DFT results

According to DD-PBE0 on HSE06 geometries, the (C_O–N_O) defect complex in ferroelectric orthorhombic HfO2 (charge 0, spin 1/2, on the O site with 4 Hf at a mean 2.18 Å and the O site with 4 Hf at a mean 2.18 Å, about C1 symmetry, nucleus: O with 3 Hf at 2.04 to 2.15 Å, 2.73 Å from the atom with the most spin) (remark: the electron may be partly the host's own) has a ¹⁷O isotropic hyperfine coupling constant of -8.02 MHz, an anisotropic ¹⁷O hyperfine coupling constant b (A∥ = a + 2b) of -4.46 MHz, a ¹⁷O quadrupolar coupling constant C_Q of 1.71 MHz and a ∫(ρ↑ − ρ↓) dV over the atom's Voronoi cell of 0.031 electrons. At the hybrid DFT (HSE06) level, the (C_O–Ga_Al) defect complex in alpha-Al2O3 (space group R-3c, #167) (charge +1, spin 1/2, about C1 symmetry, nucleus: O with 3 Al at 1.81 to 1.98 Å and 1 Ga at 2.08 Å, 2.56 Å from the atom with the most spin) (remark: this charge is never the stable one) shows a ¹⁷O isotropic hyperfine coupling constant of -19.6 MHz, an anisotropic ¹⁷O hyperfine coupling constant b (A∥ = a + 2b) of -10.4 MHz, a ¹⁷O quadrupolar coupling constant C_Q of 2.56 MHz, a quadrupolar asymmetry parameter η_Q of 0.27, a ∫(ρ↑ − ρ↓) dV over the atom's Voronoi cell of 0.059 electrons and an atomic s spin population ρ_s (PAW sphere) of 0.003 electrons. According to hybrid DFT (HSE06), the (C_O–F_O) defect complex in baddeleyite (ZrO2) (charge 0, spin 1/2, on the O site with 4 Zr at a mean 2.21 Å and the O site with 3 Zr at a mean 2.09 Å, about C1 symmetry, nucleus: O with 4 Zr at 2.14 to 2.30 Å, 2.75 Å from the atom with the most spin) (remark: this charge is never the stable one) has a ¹⁷O isotropic hyperfine coupling constant of -12.5 MHz, an anisotropic ¹⁷O hyperfine coupling constant b (A∥ = a + 2b) of -5.71 MHz, a ∫(ρ↑ − ρ↓) dV over the atom's Voronoi cell of 0.037 electrons, an atomic s spin population ρ_s (PAW sphere) of 0.002 electrons and a local p-channel spin population (PAW-sphere projection) of 0.026 electrons. At the hybrid DFT (HSE06) level, the (F_O–F_O) defect complex in ordered Hf0.5Zr0.5O2 (space group Pc, #7) (polar orthorhombic phase, Hf and Zr in alternate (001) planes, charge -1, spin 1/2, on the O site with 1 Hf and 2 Zr at a mean 2.11 Å and the O site with 1 Hf and 2 Zr at a mean 2.11 Å, about C1 symmetry, nucleus: O with 2 Hf at 2.12 to 2.23 Å and 2 Zr at 2.12 to 2.26 Å, 3.85 Å from the atom with the most spin) (remark: this charge is never the stable one) shows a ¹⁷O isotropic hyperfine coupling constant of -9.94 MHz, an anisotropic ¹⁷O hyperfine coupling constant b (A∥ = a + 2b) of -3.85 MHz, a ¹⁷O quadrupolar coupling constant C_Q of -1.54 MHz, a quadrupolar asymmetry parameter η_Q of 0.34, a ∫(ρ↑ − ρ↓) dV over the atom's Voronoi cell of 0.058 electrons and an atomic s spin population ρ_s (PAW sphere) of 0.001 electrons. At the r²SCAN on HSE06 geometries level, the (Cl_O–Fe_Ga) defect complex in β-Ga2O3 (charge +1, spin 5/2, on the O site with 3 Ga at a mean 1.91 Å and the Ga site with 6 O at a mean 2.00 Å, about C1 symmetry, nucleus: O with 3 Ga at 1.88 to 2.09 Å and 1 Fe at 2.06 Å, 2.06 Å from the atom with the most spin) (remark: in a test radical the isotropic part was over 25% off the all-electron value) shows a ¹⁷O isotropic hyperfine coupling constant of -11.7 MHz and an anisotropic ¹⁷O hyperfine coupling constant b (A∥ = a + 2b) of -3.21 MHz.